r2SCAN+U run on CaEuV₂O₆ (No. 31) finished: magnetic moment = 0.65 μB/atom
r2SCAN run on Mn₂Ni₉As (No. 123) finished: magnetic moment = 1.02 μB/atom
r2SCAN run on La₂FeZnC (No. 123) finished: magnetic moment = 0.00 μB/atom
r2SCAN+U run on Sr₄GaMoO₈ (No. 65) finished: magnetic moment = 0.00 μB/atom
r2SCAN+U run on Mg₂CoNb₂O₈ (No. 15) finished: magnetic moment = 0.23 μB/atom
r2SCAN run on VAu₇ (No. 225) finished: magnetic moment = 0.43 μB/atom
r2SCAN run on Ba₂CaCuGa₂F₁₄ (No. 15) finished: magnetic moment = 0.05 μB/atom
r2SCAN+U run on FeAlTiO₅ (No. 36) finished: magnetic moment = 0.00 μB/atom
r2SCAN+U run on Li3Cr2VO6 (C2/m) finished: magnetic moment = 0.00 μB/atom
r2SCAN run on Ta6PtSb (Pm-3) finished: magnetic moment = 0.14 μB/atom
r2SCAN run on EuAuGe (No. 44) finished: magnetic moment = 2.36 μB/atom
r2SCAN run on ScZr₂NbZn₈ (No. 160) finished: magnetic moment = 0.00 μB/atom
r2SCAN+U+rVV10 run on CsKFe₂Cl₈ (No. 12) finished: magnetic moment = 0.00 μB/atom
r2SCAN run on Ti3Mn2Al3 (Immm) finished: magnetic moment = 0.13 μB/atom
r2SCAN run on MnCu₂Au₆ (No. 12) finished: magnetic moment = 0.00 μB/atom
r2SCAN+U+rVV10 run on KAgCrBr₆ (No. 149) finished: magnetic moment = 0.22 μB/atom
r2SCAN+rVV10 run on C₁₄H₂₀CoN₈O₈ (No. 2) finished: magnetic moment = 0.06 μB/atom
r2SCAN+rVV10 run on CsCrSe₃ (No. 2) finished: magnetic moment = 0.00 μB/atom
r2SCAN+U run on LiInNpBr₆ (No. 163) finished: magnetic moment = 0.00 μB/atom
r2SCAN run on Mn2FeZn (Pmm2) finished: magnetic moment = 0.00 μB/atom
r2SCAN run on EuCoN3 (C2/m) finished: magnetic moment = 0.00 μB/atom
r2SCAN+rVV10 run on Nb3MoSeS7 (R3m) finished: magnetic moment = 0.20 μB/atom
r2SCAN+U run on CuTa2(P2O7)3 (P21/c) finished: magnetic moment = 0.03 μB/atom
r2SCAN+U run on Ba3Ni2O6 (I4/mmm) finished: magnetic moment = 0.00 μB/atom
r2SCAN run on ZrVB₂ (No. 38) finished: magnetic moment = 0.00 μB/atom
r2SCAN run on NaMgHg2F8 (C2/m) finished: magnetic moment = 0.08 μB/atom
r2SCAN run on Cu2MnGeTe2S2 (C2) finished: magnetic moment = 0.00 μB/atom
r2SCAN run on Cs2PuO3 (Cmc21) finished: magnetic moment = 0.00 μB/atom
r2SCAN run on CaCo4B4 (P42/n) finished: magnetic moment = 0.10 μB/atom
r2SCAN+U run on Pb₂Cu₇(AsO₄)₆ (No. 2) finished: magnetic moment = 0.03 μB/atom
r2SCAN run on Co₂NiPd₆ (No. 12) finished: magnetic moment = 0.79 μB/atom
r2SCAN+U run on Ca2Mn(BO3)2 (P-1) finished: magnetic moment = 0.00 μB/atom